{"formula": "Au5Sc (10-10) surface", "sg": "P-62m", "case": "8.6 Å thick film", "xc": "r2SCAN meta-GGA", "vacuum work function [eV]": 4.71}
{"formula": "Nb3Te5", "sg": "P1", "case": "neutral missing Te atom (site 7 of 10), 32-atom supercell", "xc": "r²SCAN-L", "computed energy gap between occupied and unoccupied states [eV]": 0.000}
{"formula": "Ba2PdSe", "sg": "R-3m", "xc": "DFT-LDA", "remark": "doubtful: it includes the strain energy of another functional's geometry", "formation energy per atom [eV/atom]": -1.15}
{"formula": "InSn", "sg": "P-6m2", "case": "(11-20) surface, 14.6 Å film", "xc": "PET-MAD-S 1.6 (machine-learned potential)", "remark": "doubtful: the cells may differ in a second way, such as a distortion that only some of them made, so their differences needn't come from the stated change", "γ_surf [J m-2]": 0.34}
{"formula": "μ-phase Fe6Ta7 (10-11) surface", "case": "4.2 Å thick film", "xc": "GGA-PBEsol", "γ_surf [J m-2]": 3.35}
{"formula": "O12ReSc6", "sg": "R-3", "case": "neutral missing Sc atom, 38-atom supercell", "xc": "HSE06 hybrid DFT", "remark": "doubtful: two programs disagree under PBEsol", "max. atomic spin moment ms [μB]": 0.780}
{"formula": "Al5Ni2Zr", "sg": "C2/m", "case": "Hf substitutional on Zr, site fraction 1/4", "xc": "vdW-DF", "remark": "doubtful: it includes the strain energy of another functional's geometry", "energy of substitution [eV]": 0.41}
{"formula": "Sr3Ru2O7", "sg": "Ccce", "xc": "r2SCAN meta-GGA", "electronic density of states near the Fermi level (within about 0.4 eV) [states/eV per atom]": 0.253, "spin polarisation in the vicinity of the Fermi level [%]": -93.70, "max. atomic spin moment ms [μB]": 1.245}
{"formula": "Ga12PdY4", "sg": "Im-3m", "case": "Sc substitutional on Y, 25% Sc doping", "xc": "HSE06 hybrid DFT", "electronic density of states near the Fermi level (within about 0.4 eV) [states/eV per atom]": 0.223}
{"formula": "1T-VTe2", "sg": "P-3m1", "xc": "HSE06+D3(BJ)", "electronic density of states near the Fermi level (within about 0.4 eV) [states/eV per atom]": 0.384, "spin polarisation in the vicinity of the Fermi level [%]": 43.93, "max. atomic spin moment ms [μB]": 1.837}
{"formula": "AlCoTi (100) surface", "sg": "I4mm", "case": "8.5 Å thick film", "xc": "GGA-PBEsol", "electronic density of states near the Fermi level (within about 0.2 eV) [states/eV per atom]": 0.957}
{"formula": "Sr2HfSe4", "sg": "P21/m", "xc": "GGA-PBEsol", "average volume per atom [Å^3/atom]": 29.4}
{"formula": "FeLaSi2 (001) surface", "sg": "Cmcm", "case": "8.0 Å thick film", "xc": "r2SCAN meta-GGA", "electronic density of states near the Fermi level (within about 0.2 eV) [states/eV per atom]": 0.569, "spin polarisation in the vicinity of the Fermi level [%]": -15.75, "max. atomic spin moment ms [μB]": 2.172}
{"formula": "CuMoO4-III", "sg": "P-1", "case": "(010) surface, 4.8 Å film", "xc": "GGA-PBEsol", "remark": "not the ground state; doubtful", "γ_surf [J m-2]": 0.40}
{"formula": "Cu3MnPd4", "sg": "P4/mmm", "xc": "N12", "remark": "not the ground state", "electronic density of states near the Fermi level (within about 0.4 eV) [states/eV per atom]": 0.400, "spin polarisation in the vicinity of the Fermi level [%]": 5.15, "max. atomic spin moment ms [μB]": 3.800}
{"formula": "Sc6Zr3SO2", "sg": "C2/m", "xc": "r²SCAN+D3(BJ)", "average volume per atom [Å^3/atom]": 18.7}